Simulation summary

1. gas-phase silylation reaction Mo(N(CH$_3$)$_2$)4 + Si$_2$H$_6$ → Mo(N(CH$_3$)$_2$)3(SiH$_3$) + SiH$_3$N(CH$_3$)$_2$: PBE0-D3(BJ)//ωB97X-D3(BJ) (remark: not checked against measurements; a ground state's spin is unsure) Δ$_r$H(298 K) 6.2 kJ mol⁻¹
2. amorphous indium gallium zinc oxide with an atomic ratio of In:Ga:Zn = 3:1:1, Ga atom (neighbours O at 1.86, 1.87, 1.88 and 1.89 Å; nearest metal Ga at 2.98 Å; 3.97 Å from the defect) at an O vacancy with one H 3.0 Å away (charge 0; as H on metal; the missing O was bonded to 2 In, 1 Ga and 1 Zn; the metals nearest to the vacant site are In at 2.0 Å, In at 2.1 Å, In at 2.5 Å, Zn at 2.6 Å and Ga at 3.2 Å): DFT (r2SCAN) (remark: not checked against measurements; a learned potential made the glass; this method's Ga and In couplings were 30 to 70% too small in two measured radicals; the isotropic part lacks core polarization; this form is never the stable one in HSE06) isotropic average Tr(A)/3 of the ⁶⁹Ga hyperfine tensor 47.5 MHz, smallest-magnitude ⁶⁹Ga A-tensor principal value 44.1 MHz, ⁶⁹Ga hyperfine tensor eigenvalue of second-largest magnitude 44.4 MHz, principal value of A(⁶⁹Ga) with the largest magnitude 54.0 MHz
3. Rh at the Σ3 (111)[1-10] symmetric tilt grain boundary in fcc Cu, one solute atom per 0.66 nm²: DFT-PBEsol (remark: the same calculation in r2SCAN missed its lab check) segregation energy at the most stable site, relative to a substitutional site in bulk Cu (negative = favorable segregation) 0.04 eV
4. antipolar o-HfO$_2$ (Pbca) with 6.25% of cation sites occupied by Mg and 6.25% by Mo, stress-free, one quasi-random Hf28Mg2Mo2O64 cell: HSE06 on r²SCAN+rVV10 geometries (remark: not checked against measurements) calculated E$_{gap}$ (counting any defect levels) 3.16 eV
5. RuO$_4$ adsorbed on freestanding monolayer h-BN, coverage 0.74 per nm², intact: RPBE-D3//r²SCAN+rVV10 (remark: not checked against measurements) binding energy to the surface (negative if bound) -0.37 eV
6. InGaAs2, recoiling As atom, CuAu-ordered zinc blende structure, bonded to 2 Ga and 2 In, 144-atom cell at 0 K, kicked about 3° off [1-11], 5° from pointing at a bonded neighbour, on a line that passes 0.2 Å from the Ga atom 2.5 Å ahead, one trajectory after a recoil of 9.95 eV: r²SCAN molecular dynamics Ga–In distance of closest approach in the simulation cell 2.63 angstrom, minimum In–In distance reached in the cell 3.47 angstrom
7. excess argon atom in a-Ru$_{50}$Ta$_{50}$, in one cell, at the highest saddle of the easiest endless path, with nearby atoms Ru 2.33, Ru 2.45, Ta 2.45, Ta 2.54, Ta 2.71, Ta 3.03 Å away, without zero-point energy: PBEsol on rescaled r²SCAN geometries (remark: not checked against measurements; the chain of hops may not join up in DFT; for H in metallic glasses such barriers are mostly above the measured ones; a learned potential made the glass) permeation activation energy per atom relative to Ar gas 8.58 eV, activation energy for diffusion 2.55 eV
8. clean NiO(100) slab, etch step *OH + *OH → *O + H2O(g) (H2O forming from OH and a neighbouring OH; once the site has reacted with 2 HBr), 1.38 nm² cell: transition-state theory on RPBE//r²SCAN+rVV10 (remark: not checked against measurements; no Hubbard U; the initial surface may have a lower form) log10[k(25 °C)/s⁻¹] for crossing the barrier -0.9, log10[k(250 °C)/s⁻¹] for crossing the barrier 5.2, log10[k(600 °C)/s⁻¹] for crossing the barrier 8.4
9. polar orthorhombic (Pca21) Hf$_{0.5}$Zr$_{0.5}$O$_2$ with Sn on 6.25% of the cation sites, clamped to the polar phase's (001) plane at -2% biaxial strain, in its own lowest orientation, one quasi-random Hf15Zr15Sn2O64 cell: r²SCAN+rVV10 V/N$_{cation}$ 33.51 Å3, mean biaxial stress (tension positive) -0.4 GPa
10. amorphous indium gallium zinc oxide with an atomic ratio of In:Ga:Zn = 1:4:1, O atom (bonded to 1 In, 1 Ga and 1 Zn; 2.89 Å from the defect) at an O vacancy (charge 0; the missing O was bonded to 2 Ga and 1 Zn; nearest metals Zn at 1.3 Å, Ga at 1.5 Å, Ga at 2.9 Å, Ga at 3.2 Å and Ga at 3.3 Å): DFT (r2SCAN) (remark: not checked against measurements; a learned potential made the glass; with the core hole its sign may differ) initial-state oxygen 1s core-electron binding energy minus its mean value in the film without defects -0.07 eV, initial-state ΔBE(O 1s) vs. the same atom without the defect 0.01 eV
11. low-cristobalite SiO$_2$(101) (single-silanol coverage: 4.9 nm⁻²), band of the O-H stretch of weakly hydrogen-bonded OH bonded to Si (the lower in wavenumber of 2 such; 4 modes per cell) at the reacting site before the step O-H* + RuCpEt(CO)2 → O-Ru(C5H5)(CO)2* + C2H6, 1.6 nm² cell: r²SCAN+rVV10 (remark: such values missed their lab check in r2SCAN+rVV10) intensity-weighted average harmonic wavenumber 3696 1/cm, harmonic freq. (deuterated, H → D) 2692 1/cm
12. amorphous indium gallium zinc oxide with an atomic ratio of In:Ga:Zn = 5:1:6, O atom (of a hydroxyl; neighbours Zn at 1.98 Å (which has 4 O), Zn at 2.15 Å (4 O), In at 2.16 Å (5 O); H at 0.979 Å; 0.98 Å from the defect) at interstitial H (charge -1; as a hydroxyl; nearest metals Zn at 2.3 Å, Zn at 2.4 Å, Zn at 2.5 Å, In at 2.9 Å and Zn at 2.9 Å): DFT (r2SCAN) (remark: not checked against measurements; a learned potential made the glass; it may ionize in a larger cell; metals trap two of the electrons, and in HSE06 such forms are almost never as stable as charge +1; includes a lasting rearrangement of the glass; without the cell's charged background, about 0.2 eV higher per unit of positive charge; with the core hole its sign may differ) initial-state oxygen 1s core-electron binding energy minus its mean value in the film without defects 0.51 eV, initial-state ΔBE(O 1s) vs. the same atom without the defect 0.24 eV
13. reaction in which OH⁻, accompanied by N(CH$_3$)$_4$⁺, splits the Si–N bond of the silicon nitride model fragment Si(NH$_2$)$_2$F-N(SiH$_3$)$_2$ in an aqueous medium, 3 further explicit waters, etchant at 1 mol/L, its parts already together, associative path: ωB97M-V/C-PCM//B3LYP-D4 (remark: this method missed its lab check; the change with temperature is unreliable; ωB97M-V's Si-N barriers are far below those from measured etch rates) log10 of the pseudo-first-order Eyring rate constant per bond in s⁻¹ at 80 °C and 1 mol/L preassociated etchant 4.4
14. hydrogen interstitial near the heterointerface of an amorphous HfO$_2$ film on amorphous In$_2$O$_3$, 3.2 Å into the amorphous In2O3 from interface 1, bonded to 1 O at charge +1, bonded to 1 In at charge -1: hybrid DFT (HSE06) (remark: one site in one model) total spin magnetisation in charge state +1 0.00 Bohr magnetons, length of the shortest bond formed by the H atom, with O, charge state +1 0.973 angstrom, IAO charge on the hydrogen atom (q = +1) 0.37 e
15. amorphous Ga-Zn oxide (Ga:Zn = 5:1), Ga atom (bonded to 5 O at 1.89 to 2.01 Å), defect-free, quenched sample 8: HSE06 on r²SCAN geometries (remark: such values missed their lab check; a learned potential made the glass; the sign means little, as η is near 1) ⁷¹Ga QCC (C_Q) 12.5 MHz
16. polar orthorhombic (Pca21) HfO$_2$ with Sn on 6.25% of the cation sites, clamped to the polar phase's (001) plane at +2% biaxial strain, in its own lowest orientation, one quasi-random Hf30Sn2O64 cell: DFT-PBEsol (remark: not checked against measurements) energy difference from the polar Pca2_1 film, E − E$_{film}$(Pca2_1) -12.7 meV per formula unit
17. Si(100)-(2×1):F with one F per dimer atom, etch step (*O)(*Si)(*SiF)SiF + F2(g) → (*O)(*SiF)SiF2 + *SiF (F2 breaking the Si-Si back bond; O inserted in one of its back bonds), 1.18 nm² cell: RPBE//r²SCAN+rVV10 (remark: not checked against measurements) relative energy of the product (separated reactants = 0) -6.75 eV
18. reaction 1/2 [NiCl2]2(g) + chd(g) → Ni(s) + C6H6(g) + 2 HCl(g), chd: 1,3-cyclohexadiene: ωB97M(2) with measured sublimation enthalpies (remark: the same calculation in ωB97M-V missed its lab check) enthalpy change of the reaction at 298 K -0.62 eV
19. amorphous In-Ga oxide (In:Ga = 3:1), 20 O atoms (those within 4 Å of the defect) at an O vacancy with one H 3.2 Å away (charge -1; as H on metal; the missing O was bonded to 4 In; the metals nearest to the vacant site are In at 1.8 Å, In at 1.8 Å, In at 2.4 Å, In at 3.8 Å and In at 3.8 Å): DFT (r2SCAN) (remark: not checked against measurements; a learned potential made the glass; metals trap two of the electrons, and in HSE06 such forms are almost never as stable as charge +1; without the cell's charged background, about 0.2 eV higher per unit of positive charge) average initial-state O 1s core-level binding energy shift relative to the same atoms in the defect-free structure -0.28 eV
20. product complex of the gas-phase ligand exchange Hf(N(CH3)2)3Cp + Si2H6 → HfH(N(CH3)2)2Cp + CH3N(CH3)SiH2SiH3, singlet: ωB97M-V//ωB97X-D3(BJ) (remark: not checked against measurements) enthalpy relative to the separated reactants at 298 K 2.8 kJ mol⁻¹
21. Al(CH$_3$)$_2$Cl + CF$_3$ → Al(CH$_2$)(CH$_3$)Cl + CHF$_3$ (abstraction, gas phase): ωB97M-V//ωB97X-D3(BJ) ratio of the Eckart tunneling-corrected to the uncorrected rate constant for the highest TS at 100 °C 6.6, ratio of the Eckart tunneling-corrected to the uncorrected rate constant for the highest TS at 200 °C 3.2, ratio of the Eckart tunneling-corrected to the uncorrected rate constant for the highest TS at 300 °C 2.2, ratio of the Eckart tunneling-corrected to the uncorrected rate constant for the highest TS at 400 °C 1.8
22. Mn at the (20-21)[1-210] symmetric tilt grain boundary in hcp Ru, one solute atom per 0.72 nm²: RPBE (remark: only its sign in r2SCAN was checked against measurements) Rice-Wang change in cleavage work per impurity atom (negative when embrittling), impurity at its minimum-energy site on either cleaved surface -0.28 eV
23. Al$_2$O$_3$ (amorphous) between the (110) faces of two molybdenum electrodes, Al atom (bonded to 2 O at 1.88 Å and 4 Mo at 2.66 to 3.09 Å; 2.2 Å into the amorphous Al2O3 from the electrode's outer plane) in a stack: PBEsol ΔSCF on r²SCAN geometries (remark: atoms' shifts narrowly missed their lab check; one small model of the interface; the stack has a lower, rebuilt form; the oxide's binding energies are probably too high) Al 2p XPS peak position in binding energy (E$_F$ = 0, calibrated to one measured peak) 73.93 eV
24. ZrSi$_2$ (zirconium disilicide) (space group Cmcm, No. 63), Mg diffusion by exchange with a vacancy, on Si's site, paired with a vacancy of Si, axes c < a < b: DFT (r2SCAN) Bader atomic charge of magnesium in the transition-state configuration 1.50 e, μ(Mg) at the transition state 0 Bohr magnetons, defect relaxation volume in the saddle-point configuration 4.1 Å3, shortest Mg–Si separation in the transition-state geometry 2.66 angstrom, shortest Mg–Zr separation in the transition-state geometry 2.87 angstrom
25. amorphous oxide of Ga and Zn in the atomic ratio 1:5, Ga atom (with a share of the trapped electrons; neighbours O at 1.87, 1.91 and 1.96 Å; nearest metal Zn at 2.48 Å; 4.16 Å from the defect) at interstitial H (charge -1; as a hydroxyl; nearest metals Zn at 2.4 Å, Zn at 2.5 Å, Zn at 2.5 Å, Zn at 2.6 Å and Ga at 2.8 Å): r²SCAN ΔSCF (remark: not checked against measurements; a learned potential made the glass; metals trap two of the electrons, and in HSE06 such forms are almost never as stable as charge +1; includes a lasting rearrangement of the glass; without the cell's charged background, about 0.2 eV higher per unit of positive charge) gallium 2p core-level binding energy minus its mean value in the film without defects -0.30 eV
26. sixfold-coordinated site on the α-AlF$_3$ (01-12) surface, reaction Al(OiPr)* + 2 F* → Al vacancy + AlF2(OiPr)(g) at a top Al atom (originally bonded to 6 F), 1.92 nm² cell: rev-vdW-DF2//r²SCAN+rVV10 (remark: not checked against measurements) energy to desorb the etch product 5.30 eV
27. Y-doped wurtzite ZnO with Y on 4.17% of cation sites and charge-compensating vacancies on 2.08% of cation sites, stress-free, one quasi-random Zn45Y2O48 cell: DFT (LDA) (remark: the same calculation in r2SCAN+rVV10 missed its lab check) ion-clamped dielectric constant perpendicular to c 4.86, ε$_∞$,∥ 4.92
28. amorphous oxide of In and Ga in the atomic ratio 1:1, In atom (bonded to 6 O at 2.08 to 2.49 Å), defect-free, quenched sample 6: DFT (r2SCAN) (remark: such values missed their lab check, which had only other elements; a learned potential made the glass) C_Q(¹¹⁵In) -214 MHz, EFG asymmetry parameter η 0.40
29. amorphous In-Ga-Zn oxide (In:Ga:Zn = 1:3:6), O atom (bonded to 1 Ga and 2 Zn; to 1 Ga and 3 Zn without the defect; 2.10 Å from the defect) at an O vacancy (charge +2; the missing O was bonded to 1 Ga and 2 Zn; nearest metals Zn at 2.3 Å, Zn at 2.4 Å, Zn at 2.9 Å, Ga at 3.0 Å and Ga at 3.1 Å): DFT (r2SCAN) (remark: such values missed their lab check; a learned potential made the glass; includes a lasting rearrangement of the glass) ¹⁷O quadrupole coupling constant (C_Q) -4.76 MHz, EFG asymmetry parameter η 0.85
30. added nickel atom in amorphous silicon oxycarbide with 9% C and no H, charge +1, mean over cells: DFT (r2SCAN) (remark: the glass is a bond-switching model) Ni Bader charge, transition-state configuration of migration 0.76 e, total spin moment at the transition state (TS) of the hop 1 Bohr magnetons, shortest interatomic distance to Ni at the migration transition state 1.93 angstrom, glass strain energy at the top of the migration barrier 1.10 eV
31. the reaction Hf(HBr)(NH2)Br3* → Hf(NH2)Br3* + HBr* on Hf/N-terminated HfN(100): optB88-vdW//rev-vdW-DF2 (remark: the same calculation in rev-vdW-DF2 missed its lab check; freeing the products takes more than this barrier; a reactant or product has no intact minimum) E$_a$ from the adsorbed reactant 0.19 eV
32. gaseous InMe3(NHMe2), name: (dimethylamine)trimethylindium: G0W0@ωB97X-D3(BJ)//ωB97X-D3(BJ) (remark: not checked against measurements) ionization energy of occupied level 2, counted from the highest, degenerate levels grouped 10.2 eV, ionization energy of occupied level 3, counted from the highest, degenerate levels grouped 12.9 eV, ionization energy of occupied level 4, counted from the highest, degenerate levels grouped 13.1 eV, ionization energy of occupied level 5, counted from the highest, degenerate levels grouped 14.1 eV, ionization energy of occupied level 6, counted from the highest, degenerate levels grouped 14.8 eV, ionization energy of occupied level 7, counted from the highest, degenerate levels grouped 16.0 eV